Relaxed structures from a DFT study of an ordered monolayer of the carboxylic acid C13H26O2 (R-COOH → RCOO* + H*, R = dodecyl, H* on a surface anion) on bare tetragonal SrTiO3(001), TiO2-ended

They can include metastable forms, forms that only their symmetry keeps from distorting, and reference structures, such as a clean host or a free molecule. Many lattices were held, and may come from another functional. Learned potentials proposed many of the starting structures, and made any amorphous part.

A slab (39 C, 78 H, 38 O, 8 Sr and 12 Ti atoms), relaxed in rev-vdW-DF2 with the first 20 atoms held:
175
Lattice="5.5023 0 0 0 11.0046 0 0 0 42" pbc="T T F"
O 1.368 1.44 1.019
O 4.113 1.425 1.011
O 1.376 4.192 1.007
O 4.133 4.176 1
O 1.368 6.943 1.019
O 4.113 6.927 1.011
O 1.376 9.694 1.007
O 4.133 9.678 1
Ti 2.747 2.672 1.094
Ti 5.495 5.42 1.092
Ti 2.747 8.175 1.094
Ti 5.495 10.922 1.092
Sr 5.501 2.709 2.84
Sr 2.739 5.46 2.839
Sr 5.501 8.211 2.84
Sr 2.739 10.963 2.839
O 5.492 0.015 2.94
O 2.755 2.787 2.94
O 5.492 5.518 2.94
O 2.755 8.289 2.94
O 1.323 1.451 4.837
O 1.313 6.942 4.814
O 4.078 1.334 4.872
Ti 2.72 2.723 4.941
O 1.446 4.189 4.947
O 4.076 6.837 4.897
Ti 2.723 8.207 4.922
O 1.422 9.696 4.927
Ti 5.478 10.995 4.928
O 4.183 4.084 4.988
Ti 5.489 5.479 4.955
O 4.172 9.595 5.005
Sr 2.693 0.026 6.776
Sr 0.002 8.206 6.793
O 0.1 0.179 6.883
O 2.75 2.597 6.918
Sr 5.455 2.762 6.856
Sr 2.708 5.513 6.883
O 0.096 5.601 6.885
O 2.647 8.1 6.865
O 4.064 9.733 8.336
O 1.246 3.962 8.71
O 4.019 4.238 8.688
O 4.299 7.011 8.74
O 1.311 9.463 8.707
Ti 2.833 8.324 8.796
Ti 0.001 10.79 8.795
Ti 2.661 2.901 8.881
Ti 5.355 5.522 8.902
O 1.711 1.088 8.991
O 4.524 1.569 9.027
O 1.652 6.675 9.019
H 5.02 2.096 9.69
H 2.113 0.726 9.864
H 2.025 6.256 9.892
O 3.341 8.802 10.693
O 5.046 10.299 10.717
O 2.73 2.807 10.875
O 0.005 5.422 10.86
C 4.183 9.552 11.295
O 2.431 0.64 11.404
O 2.152 5.861 11.382
C 2.518 1.848 11.728
C 0.958 5.684 11.714
C 4.194 9.55 12.807
H 2.09 9.166 13.019
H 3.989 5.229 13.089
H 5.17 9.125 13.114
H 4.227 10.608 13.118
C 2.34 2.244 13.178
H 2.176 3.331 13.238
C 0.557 5.86 13.158
H 3.097 7.733 13.239
H 0.262 1.665 13.315
H 0.309 6.936 13.261
C 3.035 8.812 13.471
H 5.12 3.951 13.563
H 1.4 0.371 13.684
H 3.297 2.04 13.698
C 4.895 5.027 13.687
C 1.213 1.447 13.841
H 1.464 5.708 13.767
C 3.005 9.041 14.986
C 4.675 5.347 15.169
H 0.92 8.509 15.224
H 2.888 10.124 15.19
C 1.064 1.743 15.329
H 4.424 6.421 15.273
H 2.628 4.66 15.372
H 3.982 8.759 15.427
H 4.504 1.1 15.498
H 0.853 2.819 15.483
H 2.042 7.184 15.544
H 0.132 5.217 15.711
C 1.893 8.27 15.699
H 2.03 1.552 15.838
H 3.842 3.436 15.754
H 0.183 10.838 15.843
C 3.606 4.512 15.868
C 5.475 0.91 15.999
C 1.802 8.556 17.198
C 3.481 4.848 17.354
H 5.231 7.971 17.415
H 1.631 9.639 17.359
C 5.338 1.194 17.492
H 3.263 5.928 17.47
H 5.134 2.273 17.643
H 1.429 4.204 17.598
H 3.275 0.567 17.684
H 0.88 6.675 17.749
H 2.778 8.334 17.675
H 4.461 4.688 17.847
C 0.702 7.758 17.901
H 0.806 1.001 17.991
H 2.623 2.953 17.956
H 4.449 10.298 18.03
C 2.412 4.034 18.081
C 4.248 0.373 18.178
C 0.594 8.049 19.398
C 2.308 4.36 19.569
H 4.028 7.447 19.612
H 0.41 9.131 19.551
C 4.128 0.672 19.671
H 2.102 5.441 19.697
H 3.937 1.754 19.815
H 0.252 3.727 19.812
H 2.061 0.069 19.891
H 1.569 7.842 19.883
H 5.19 6.163 19.955
H 3.29 4.184 20.053
C 5.002 7.245 20.1
H 5.102 0.474 20.163
H 1.44 2.468 20.162
H 3.225 9.79 20.23
C 1.235 3.548 20.293
C 3.038 10.872 20.375
C 4.893 7.547 21.595
H 4.703 8.629 21.738
C 1.133 3.869 21.784
H 2.827 6.94 21.82
C 2.936 0.173 21.869
H 0.928 4.95 21.913
H 2.749 1.256 22.009
H 4.581 3.232 22.023
H 0.367 7.35 22.079
H 0.872 10.574 22.11
H 3.994 5.661 22.169
H 2.116 3.692 22.264
C 3.804 6.744 22.306
H 3.916 10.98 22.348
H 0.267 1.977 22.383
H 2.039 9.293 22.444
C 0.06 3.058 22.509
C 1.852 10.376 22.587
C 3.696 7.057 23.799
H 3.507 8.138 23.931
C 5.45 3.385 23.998
H 1.619 6.438 24.045
H 5.243 4.465 24.118
C 1.757 10.684 24.082
H 1.557 0.759 24.217
H 3.383 2.731 24.242
H 4.672 6.863 24.284
H 5.194 10.034 24.34
H 2.799 5.17 24.432
H 0.926 3.211 24.486
C 2.605 6.252 24.504
H 4.585 1.489 24.646
H 2.74 10.5 24.556
C 4.37 2.569 24.706
H 0.894 8.785 24.719
C 0.683 9.864 24.792
H 2.533 6.511 25.572
H 4.288 2.837 25.771
H 0.612 10.121 25.861

A slab (32 O, 8 Sr and 12 Ti atoms), relaxed in rev-vdW-DF2 with the first 20 atoms held:
52
Lattice="5.5023 0 0 0 11.0046 0 0 0 42" pbc="T T F"
O 1.368 1.44 1.019
O 4.113 1.425 1.011
O 1.376 4.192 1.007
O 4.133 4.176 1
O 1.368 6.943 1.019
O 4.113 6.927 1.011
O 1.376 9.694 1.007
O 4.133 9.679 1
Ti 2.747 2.672 1.094
Ti 5.495 5.42 1.092
Ti 2.747 8.175 1.094
Ti 5.495 10.922 1.092
Sr 5.501 2.709 2.84
Sr 2.739 5.46 2.839
Sr 5.501 8.211 2.84
Sr 2.739 10.963 2.839
O 5.492 0.015 2.94
O 2.755 2.787 2.94
O 5.492 5.518 2.94
O 2.755 8.289 2.94
O 1.535 1.248 4.901
O 4.29 1.572 4.911
Ti 2.75 2.673 4.912
O 1.213 4 4.916
O 3.96 4.324 4.927
Ti 5.478 5.426 4.913
O 1.537 6.749 4.901
O 4.292 7.076 4.91
Ti 2.751 8.176 4.913
O 1.214 9.502 4.915
O 3.96 9.826 4.926
Ti 5.477 10.929 4.913
O 0.011 0.021 6.885
O 2.754 2.752 6.885
O 0.01 5.524 6.885
O 2.755 8.255 6.885
Sr 5.483 2.734 6.994
Sr 2.725 5.482 6.995
Sr 5.484 8.236 6.994
Sr 2.725 10.985 6.994
Ti 2.69 2.741 8.749
Ti 5.441 5.494 8.748
Ti 2.69 8.243 8.749
Ti 5.441 10.996 8.748
O 1.406 1.389 8.842
O 4.155 1.366 8.84
O 1.428 4.142 8.834
O 4.181 4.115 8.826
O 1.404 6.891 8.842
O 4.154 6.869 8.841
O 1.43 9.645 8.834
O 4.182 9.617 8.827

A slab (39 C, 78 H, 38 O, 8 Sr and 12 Ti atoms), relaxed in rev-vdW-DF2 with the first 20 atoms held:
175
Lattice="5.5023 0 0 0 11.0046 0 0 0 42" pbc="T T F"
O 1.368 1.44 1.019
O 4.113 1.425 1.011
O 1.376 4.192 1.007
O 4.133 4.176 1
O 1.368 6.943 1.019
O 4.113 6.927 1.011
O 1.376 9.694 1.007
O 4.133 9.678 1
Ti 2.747 2.672 1.094
Ti 5.495 5.42 1.092
Ti 2.747 8.175 1.094
Ti 5.495 10.922 1.092
Sr 5.501 2.709 2.84
Sr 2.739 5.46 2.839
Sr 5.501 8.211 2.84
Sr 2.739 10.963 2.839
O 5.492 0.015 2.94
O 2.755 2.787 2.94
O 5.492 5.518 2.94
O 2.755 8.289 2.94
O 4.201 1.456 4.817
O 1.437 1.318 4.894
Ti 2.776 2.696 4.912
O 4.075 4.204 4.93
Ti 0.015 5.502 4.915
O 1.435 6.816 4.851
O 4.19 6.969 4.853
O 1.318 4.085 4.995
Ti 2.769 8.228 4.963
O 1.285 9.566 4.977
O 4.023 9.71 4.958
Ti 5.501 10.971 4.955
Sr 2.805 5.523 6.73
Sr 0.011 2.709 6.784
Sr 2.783 0.002 6.897
O 5.4 0.094 6.886
O 2.85 2.606 6.858
O 5.412 5.699 6.899
O 2.716 8.093 6.919
Sr 0.031 8.271 6.901
O 1.456 4.254 8.349
O 1.208 1.512 8.736
O 4.218 3.95 8.698
O 4.203 9.46 8.729
O 1.455 9.73 8.697
Ti 2.721 2.83 8.777
Ti 0.029 5.306 8.789
Ti 0.142 0.054 8.901
Ti 2.792 8.419 8.941
O 3.857 1.18 9.001
O 3.682 6.514 8.981
O 0.881 7.054 9.127
H 3.097 5.992 9.571
H 3.501 0.784 9.914
H 0.401 7.486 9.904
O 2.263 3.332 10.655
O 0.438 4.676 10.79
O 2.786 8.182 10.897
O 0.014 10.989 10.853
O 3.346 0.348 11.31
C 1.282 3.872 11.294
O 4.977 7.814 11.332
C 4.511 0.06 11.676
C 3.776 7.803 11.665
H 1.511 2.43 12.81
C 1.225 3.496 12.759
H 4.591 3.243 12.982
H 3.613 6.173 12.967
H 1.256 7.022 12.974
C 3.418 7.263 13.039
C 4.805 10.787 13.13
H 2.058 4.044 13.245
H 5.157 9.74 13.189
H 0.17 0.398 13.431
C 5.421 3.761 13.499
H 5.189 4.84 13.46
H 2.715 10.534 13.53
C 2.022 7.489 13.617
H 1.787 8.57 13.619
H 4.189 7.641 13.732
C 3.58 0.026 14.003
H 3.338 1.105 13.993
H 0.267 2.22 14.984
C 0.008 3.297 14.957
H 2.221 5.858 15.029
C 1.973 6.939 15.048
H 3.386 3.011 15.273
H 5.348 6.582 15.261
C 3.714 10.549 15.441
H 0.849 3.821 15.454
H 3.972 9.472 15.451
H 2.779 7.416 15.641
H 1.592 10.25 15.684
C 4.234 3.524 15.768
H 3.984 4.603 15.763
C 0.65 7.127 15.789
H 0.365 8.197 15.769
H 4.55 0.064 15.949
H 2.159 0.837 16.208
C 2.417 10.763 16.218
H 4.604 1.962 17.222
C 4.34 3.038 17.216
C 0.713 6.648 17.242
H 0.988 5.575 17.259
H 2.216 2.742 17.52
H 4.089 6.321 17.498
H 5.181 3.558 17.716
H 2.732 9.191 17.665
C 2.468 10.267 17.658
H 1.532 7.179 17.765
H 0.342 9.941 17.868
C 3.061 3.249 18.028
H 2.807 4.326 18.036
C 4.913 6.846 18.019
H 4.643 7.921 18.009
H 3.285 10.784 18.198
H 0.881 0.538 18.391
C 1.153 10.468 18.407
H 3.42 1.667 19.463
C 3.159 2.744 19.469
H 5.252 5.282 19.474
C 4.99 6.358 19.466
H 2.862 6.059 19.736
H 1.034 2.439 19.758
H 1.471 8.903 19.862
C 1.206 9.979 19.851
H 3.997 3.255 19.981
H 0.32 6.876 19.983
H 4.582 9.657 20.087
C 1.874 2.947 20.273
H 1.616 4.024 20.285
C 3.698 6.568 20.256
H 3.442 7.646 20.26
H 2.027 10.498 20.383
H 5.132 0.253 20.598
C 5.401 10.183 20.614
H 2.225 1.357 21.7
C 1.968 2.435 21.712
H 4.036 4.986 21.691
C 3.779 6.063 21.697
H 5.346 2.13 22.005
H 1.651 5.771 21.967
H 0.231 8.622 22.072
C 5.472 9.699 22.061
H 2.808 2.941 22.225
H 4.614 6.571 22.217
H 3.349 9.387 22.33
C 0.685 2.637 22.519
H 0.426 3.714 22.533
C 2.489 6.268 22.493
H 2.237 7.346 22.513
H 0.801 10.217 22.577
C 4.178 9.913 22.843
H 3.912 10.988 22.822
H 1.047 1.047 23.934
H 2.824 4.663 23.898
C 2.568 5.738 23.926
C 0.78 2.12 23.956
H 0.425 5.446 24.206
H 4.145 1.803 24.257
H 4.527 8.365 24.305
C 4.259 9.438 24.293
H 1.614 2.63 24.473
H 3.403 6.236 24.453
H 2.117 9.136 24.573
C 1.272 5.938 24.711
C 4.991 2.309 24.751
H 4.732 3.378 24.838
H 1.026 7.009 24.802
H 5.087 9.965 24.804
C 2.958 9.651 25.066
H 2.703 10.723 25.123
H 1.344 5.523 25.729
H 5.077 1.902 25.77
H 3.028 9.268 26.096

A slab (32 O, 8 Sr and 12 Ti atoms), relaxed in rev-vdW-DF2 with the first 20 atoms held:
52
Lattice="5.5023 0 0 0 11.0046 0 0 0 42" pbc="T T F"
O 1.368 1.44 1.019
O 4.113 1.425 1.011
O 1.376 4.192 1.007
O 4.133 4.176 1
O 1.368 6.943 1.019
O 4.113 6.927 1.011
O 1.376 9.694 1.007
O 4.133 9.678 1
Ti 2.747 2.672 1.094
Ti 5.495 5.42 1.092
Ti 2.747 8.175 1.094
Ti 5.495 10.922 1.092
Sr 5.501 2.709 2.84
Sr 2.739 5.46 2.839
Sr 5.501 8.211 2.84
Sr 2.739 10.963 2.839
O 5.492 0.015 2.94
O 2.755 2.787 2.94
O 5.492 5.518 2.94
O 2.755 8.289 2.94
O 3.966 1.248 4.911
O 1.21 1.567 4.902
Ti 2.731 2.675 4.912
O 4.283 3.999 4.927
O 1.536 4.318 4.913
Ti 0.001 5.426 4.912
O 3.968 6.751 4.911
O 1.212 7.068 4.901
Ti 2.731 8.177 4.912
O 4.283 9.501 4.928
O 1.536 9.82 4.914
Ti 0.001 10.928 4.913
O 0.018 0.021 6.885
O 2.747 2.751 6.885
O 0.018 5.522 6.885
O 2.746 8.252 6.885
Sr 5.481 2.73 6.991
Sr 2.739 5.478 6.994
Sr 5.48 8.231 6.993
Sr 2.738 10.98 6.995
Ti 2.692 2.734 8.75
Ti 5.447 5.49 8.749
Ti 2.691 8.237 8.75
Ti 5.448 10.993 8.748
O 1.431 1.363 8.849
O 4.18 1.392 8.836
O 1.405 4.118 8.836
O 4.158 4.14 8.824
O 4.182 6.894 8.835
O 1.404 9.621 8.836
O 4.156 9.643 8.823
O 1.431 6.866 8.85

A slab (13 C, 26 H, 18 O, 4 Sr and 6 Ti atoms), relaxed in rev-vdW-DF2 with the first 10 atoms held:
67
Lattice="5.5023 0 0 0 5.5023 0 0 0 42" pbc="T T F"
O 1.368 1.44 1.019
O 4.113 1.425 1.011
O 1.376 4.192 1.007
O 4.133 4.176 1
Ti 2.747 2.672 1.094
Ti 5.495 5.42 1.092
Sr 5.501 2.709 2.84
Sr 2.739 5.46 2.839
O 5.492 0.015 2.94
O 2.755 2.787 2.94
O 4.169 1.431 4.793
O 1.407 1.36 4.9
Ti 2.748 2.688 4.934
O 4.088 4.178 4.921
Ti 5.466 5.468 4.939
O 1.344 4.114 5.027
Sr 5.454 2.699 6.811
Sr 2.729 5.477 6.835
O 5.362 0.18 6.883
O 2.919 2.602 6.886
O 1.319 4.07 8.364
O 1.508 1.33 8.787
Ti 2.589 2.753 8.825
O 4.079 4.262 8.768
Ti 0.001 5.34 8.826
O 4.332 1.583 9.24
H 4.948 2.195 9.696
O 0.601 4.955 10.743
O 2.236 3.372 10.763
C 1.559 4.314 11.302
H 2.81 1.069 11.911
H 3.997 5.329 12.342
C 3.05 0.297 12.664
C 1.928 4.741 12.697
H 1.033 5.18 13.165
H 4.247 2.71 13.309
H 2.245 3.865 13.284
C 3.199 0.955 14.036
H 5.306 1.475 13.999
C 4.329 1.978 14.137
H 2.243 1.455 14.289
H 3.341 0.177 14.812
H 5.4 4.451 14.826
C 4.308 2.709 15.482
H 0.909 3.215 15.585
H 3.333 3.224 15.594
C 5.431 3.727 15.662
H 1.003 0.691 16.313
H 4.348 1.966 16.302
C 5.354 4.487 16.985
H 4.382 5.017 17.041
H 1.957 4.962 17.145
C 0.986 5.495 17.172
H 2.08 2.468 17.805
H 5.356 3.768 17.826
C 0.881 0.792 18.471
H 5.422 1.343 18.482
H 2.991 1.228 18.674
C 2.03 1.78 18.671
H 0.842 0.096 19.331
H 3.164 4.266 19.316
H 0.963 3.158 19.948
C 1.915 2.595 19.96
H 4.036 3.019 20.235
C 3.08 3.564 20.162
H 1.85 1.905 20.821
H 2.963 4.158 21.082

A slab (16 O, 4 Sr and 6 Ti atoms), relaxed in rev-vdW-DF2 with the first 10 atoms held:
26
Lattice="5.5023 0 0 0 5.5023 0 0 0 42" pbc="T T F"
O 1.368 1.44 1.019
O 4.113 1.425 1.011
O 1.376 4.192 1.007
O 4.133 4.176 1
Ti 2.747 2.672 1.094
Ti 5.495 5.42 1.092
Sr 5.501 2.709 2.84
Sr 2.739 5.46 2.839
O 5.492 0.015 2.94
O 2.755 2.787 2.94
O 1.537 1.249 4.901
O 4.293 1.575 4.909
Ti 2.75 2.672 4.912
O 1.215 4.001 4.916
O 3.96 4.325 4.925
Ti 5.476 5.426 4.912
O 0.01 0.022 6.884
O 2.757 2.753 6.884
Sr 5.483 2.734 6.992
Sr 2.723 5.482 6.992
Ti 2.687 2.742 8.749
Ti 5.437 5.494 8.748
O 1.41 1.388 8.841
O 4.159 1.368 8.842
O 1.433 4.143 8.833
O 4.185 4.115 8.827

A slab (13 C, 26 H, 18 O, 4 Sr and 6 Ti atoms), relaxed in rev-vdW-DF2 with the first 10 atoms held:
67
Lattice="5.5023 0 0 0 5.5023 0 0 0 42" pbc="T T F"
O 1.368 1.44 1.019
O 4.113 1.425 1.011
O 1.376 4.192 1.007
O 4.133 4.176 1
Ti 2.747 2.672 1.094
Ti 5.495 5.42 1.092
Sr 5.501 2.709 2.84
Sr 2.739 5.46 2.839
O 5.492 0.015 2.94
O 2.755 2.787 2.94
O 4.07 1.337 4.791
Ti 0.018 0.005 4.939
O 1.32 1.418 4.901
Ti 2.798 2.727 4.933
O 4.137 4.1 4.92
O 1.387 4.162 5.028
Sr 2.799 0.033 6.809
Sr 0.019 2.758 6.836
O 5.327 0.147 6.882
O 2.885 2.571 6.886
O 1.424 4.176 8.368
O 1.246 1.408 8.775
Ti 2.741 2.897 8.824
O 4.162 3.995 8.769
Ti 0.155 5.487 8.827
O 3.919 1.166 9.234
H 3.293 0.545 9.663
O 2.188 3.326 10.751
O 0.588 4.949 10.776
C 1.477 4.217 11.332
H 3.692 5.364 12.117
H 2.436 1.058 12.492
C 2.88 0.103 12.829
C 1.809 4.494 12.776
H 2.212 3.574 13.227
H 0.906 4.803 13.326
H 5.249 1.288 13.519
C 3.483 0.246 14.226
H 4.013 2.35 14.197
C 4.512 1.372 14.343
H 3.967 4.79 14.501
H 2.68 0.401 14.972
H 1.48 2.443 15.02
C 5.238 1.357 15.689
H 0.246 0.38 15.81
H 0.251 3.459 15.781
C 0.759 2.478 15.859
H 4.496 1.408 16.509
H 3.244 3.531 16.511
H 2.046 1.427 17.243
C 1.523 2.403 17.181
H 2.014 4.505 17.321
C 2.538 3.53 17.364
H 0.805 2.413 18.023
H 5.028 4.598 18.003
H 3.864 2.468 18.703
C 3.327 3.436 18.671
H 3.788 0.042 18.833
C 4.327 4.577 18.861
H 1.324 0.179 19.506
H 2.623 3.42 19.526
H 0.166 3.521 20.187
C 5.123 4.484 20.163
C 0.608 0.134 20.343
H 0.08 1.102 20.378
H 4.42 4.457 21.016
H 1.186 0.035 21.276

A slab (13 C, 26 H, 18 O, 4 Sr and 6 Ti atoms), relaxed in rev-vdW-DF2 with the first 10 atoms held:
67
Lattice="5.5023 0 0 0 5.5023 0 0 0 42" pbc="T T F"
O 1.368 1.44 1.019
O 4.113 1.425 1.011
O 1.376 4.192 1.007
O 4.133 4.176 1
Ti 2.747 2.672 1.094
Ti 5.495 5.42 1.092
Sr 5.501 2.709 2.84
Sr 2.739 5.46 2.839
O 5.492 0.015 2.94
O 2.755 2.787 2.94
O 1.352 4.122 4.795
O 1.387 1.374 4.883
Ti 2.728 2.712 4.94
O 4.098 4.168 4.936
Ti 0.007 5.439 4.932
O 4.139 1.412 5.023
Sr 5.495 2.724 6.83
Sr 2.717 5.445 6.809
O 2.573 2.907 6.884
O 0.197 5.394 6.884
O 4.069 1.33 8.358
O 4.266 4.078 8.707
O 1.331 1.519 8.832
Ti 2.759 2.591 8.83
Ti 5.341 5.497 8.816
O 1.584 4.337 9.246
H 2.193 4.956 9.704
O 4.877 0.561 10.706
O 3.49 2.342 10.763
C 4.504 1.69 11.187
H 0.322 3.169 11.881
H 1.53 0.987 11.988
C 5.339 2.267 12.308
C 0.873 1.273 12.827
H 0.355 0.345 13.131
H 4.665 2.638 13.101
H 3.344 0.375 13.544
H 2.302 2.666 13.684
C 1.741 1.759 13.985
C 2.711 0.653 14.411
H 2.125 5.245 14.646
H 1.11 2.054 14.846
H 5.144 5.045 15.103
H 4.219 1.876 15.386
C 3.606 0.979 15.606
C 4.519 5.311 15.978
H 3.894 4.418 16.182
H 2.977 1.248 16.477
H 1.455 4.146 16.638
H 0.545 0.967 16.986
C 5.424 0.072 17.181
C 0.827 4.388 17.518
H 0.202 3.491 17.698
H 4.801 0.32 18.061
H 3.274 3.219 18.174
H 2.345 0.027 18.555
C 1.727 4.627 18.731
C 2.641 3.444 19.055
H 2.025 2.54 19.226
H 1.099 4.857 19.614
H 5.096 2.253 19.731
H 4.153 4.583 20.098
C 3.537 3.681 20.272
C 4.443 2.491 20.587
H 3.848 1.589 20.809
H 2.903 3.909 21.149
H 5.09 2.689 21.456
